First-principles data

compound & space group & functional & photon energy hν at the 1 per micron onset of direct absorption [eV] & calculated absorption threshold measured from the band-gap energy [eV] & photon energy hν at the 10 per micron onset of direct absorption [eV] & 589 nm absorption coefficient due to k-conserving transitions [per μm] & theoretical maximum power conversion efficiency of a 0.5 μm thick solar cell from direct absorption [%] \\
\hline
RbAgBiF5 & C2/c & r²SCAN shifted to the HSE06 gap & 4.83 & 0.27 & 5.28 & 0.00 & 0.0 \\